* Hf0.5Zr0.5O2 + 12.5 at.% La (cation basis), orthorhombic Pbca, antipolar, with 3.12% of O sites empty to balance the dopant charge, coherent with the (111) plane of the polar phase at +2% biaxial strain, in its own most stable orientation, one SQS supercell (Hf14Zr14La4O62): r²SCAN+rVV10 volume per cation 35.40 Å3, mean in-plane stress (tensile positive) 5.8 GPa
* rutile GeO2 (space group P4_2/mnm), As-for-O substitution (As_{O}): DD-RSH-CAM (remark: a further charge may be stable; this method missed its lab check) most positive thermodynamically stable charge state 7 e